Computed values

With rVV10, we obtain for ScCoBC (Pmm2, #25) ((3,3) superlattice) a density of states within about 0.4 eV of the Fermi level of 0.579 states/eV per atom.
Calculations on VMn$_{2}$ (I4/mmm, #139) with TM yield a density of states within about 0.4 eV of the Fermi level of 1.176 states/eV per atom.
Calculations on SrLi$_{2}$O$_{2}$ (I4$_{1}$/amd, #141) with vdW-DF2 (remark: doubtful) yield a hole mass (harmonic mean over directions) of 1.874 m_e.
Calculations on tungsten dioxide (Pnma, #62) with r2SCAN yield a density of 10.07 g/cm³, a mean distance to the nearest neighbour of 1.976 Å, a lattice constant a of 10.08 Å, a lattice constant b of 2.689 Å, a lattice constant c of 5.251 Å and a mean distance from W to its 6 nearest neighbours of 2.030 Å. Experiment gives WO2 (MoO2 type, monoclinic, P21/c) a density of 10.82 g/cm³ (X-ray).